DFT results

R-3m CdCl2(0001) on Fd-3m Ge(100), fit 2 was studied in r²SCAN+rVV10, where its work of separation equals 0.187 J/m², its shortest distance across equals 3.38 Å and its interface dipole equals -0.312 eV. a vacancy-ordered double perovskite Cs2ZrCl6(100)/cubic Cs2TeCl6(100) stack, lattice match 3 was studied in r²SCAN+rVV10, where its work of separation equals 0.545 J/m², its shortest distance across equals 3.67 Å and its interface dipole equals -0.125 eV. Within r²SCAN+rVV10, R-3 MgTiO3(01-12) on P63mc GaN(11-20) is found to have a work of separation of 2.51 J/m², a shortest distance across of 1.90 Å and an interface dipole of -0.789 eV. Within r²SCAN+rVV10, a cubic SrF2(110)/monoclinic TiS3(001) stack, lattice match 2 is found to have a work of separation of 0.280 J/m², a shortest distance across of 3.10 Å and an interface dipole of -0.194 eV.